Calculated properties

W incorporated on the Zr sublattice in TaZr2C2N (I4/mmm, #139) (1 in 10) was studied in TPSS (remark: doubtful: it includes the strain energy of another functional's geometry), where its substitution energy E_sub equals 2.45 eV.
Hf incorporated on the Zr sublattice in ordered Zr0.5Ti0.5H2 (C2/m, #12) (1 in 4) was studied in PET-MAD-S 1.6 (machine-learned potential) (remark: doubtful), where its substitution energy E_sub equals 0.20 eV.
Hf incorporated on the W sublattice (next to 10 Si) in ordered W0.75Mo0.25Ge0.25Si1.75 (Amm2, #38) (1 in 6) was studied in GGA-PBE, where its substitution energy E_sub equals 0.21 eV.
Within GGA-PBE, Sb incorporated on the Te sublattice in ordered Sn0.5Ge0.5S0.5Te0.5 (R3m, #160) (1 in 7) (remark: doubtful: it includes the strain energy of another functional's geometry) is found to have a substitution energy E_sub of 0.88 eV.
Within rev-vdW-DF2, Al incorporated on the Mo sublattice in ordered W0.5Mo0.5Te2 (P-6m2, #187) (1 in 4) is found to have a substitution energy E_sub of 2.33 eV.
Ni incorporated on the Pd sublattice in B2 PdLi (1 in 16) was studied in SevenNet-l3i5 (machine-learned potential), where its substitution energy E_sub equals 1.46 eV.
Lu incorporated on the La sublattice in Mg17La2 (R-3m, #166) (1 in 4) was studied in rev-vdW-DF2 (remark: doubtful: it includes the strain energy of another functional's geometry), where its substitution energy E_sub equals 1.34 eV.
Pb incorporated on the Bi sublattice in Al2Bi2Cu2S3Cl8 (P63/m, #176) (1 in 4) was studied in PBE+D3 (remark: doubtful: it includes the strain energy of another functional's geometry), where its substitution energy E_sub equals -0.32 eV.
Within GGA-PBE, Cd incorporated on the In sublattice in a sheet of ordered In0.5Ga0.5S0.5Se0.5 (1 in 9) is found to have a substitution energy E_sub of 1.02 eV.
S incorporated on the Se sublattice in ordered MoSe0.5Te1.5 (P3m1, #156) (1 in 4) was studied in LDA (remark: doubtful: it includes the strain energy of another functional's geometry), where its substitution energy E_sub equals -0.57 eV.
B incorporated on the N sublattice (next to 3 Hf and 3 Nb) in ordered Hf0.75Zr0.25NbN2 (P-6m2, #187) (1 in 16) was studied in MACE-MPA-0 (machine-learned potential), where its substitution energy E_sub equals 1.80 eV.
Within LDA, I substituting for Se in InGa3SeS3 (P3m1) (1 in 4) (remark: doubtful: it includes the strain energy of another functional's geometry) is found to have a substitution energy E_sub of 1.20 eV.